Calculated properties

the reaction WOF* → WF* + O* on W(110) / r2SCAN+rVV10//rev-vdW-DF2 (remark: this method puts whole depositions too far uphill) / reaction energy (each species adsorbed separately) -0.24 eV
reaction Ru(cod)(CO)3* + O* → Ru(cyclo[CCH2CH2CHCHCH2CH2CH])(CO)3* + OH* on Ru(0001), cod: 1,5-cyclooctadiene / r2SCAN+rVV10//rev-vdW-DF2 (remark: this method puts whole depositions too far uphill; a ligand is bound by another atom than usual) / reaction energy (each species adsorbed separately) 0.36 eV